First-principles data

[Slack's formula on PBEsol's elastic constants] calcite-type AlBO3: Slack-model lattice thermal conductivity κL at room temperature = 43.6 W m-1 K-1
[r²SCAN] scheelite-type LiLuF4: enthalpy of formation = -4.0 eV/atom
[HSE06] InSnCl3 (P63mc): calculated minimum direct band gap = 3.51 eV
[PBE0] SrTiF6 (R3): net magnetization = 0.0 μ_B/atom
[r²SCAN+rVV10] PdTeS (P-1): mean atomic volume = 21 Å³ per atom
[r²SCAN+rVV10] RbCrI3 (C2/c): enthalpy of formation = -1.0 eV/atom
[r²SCAN] Lu3Co4Al5 (Pm): enthalpy of formation = -0.4 eV/atom
[HSEsol] alpha-BiB3O6: net magnetization = 0.0 μ_B/atom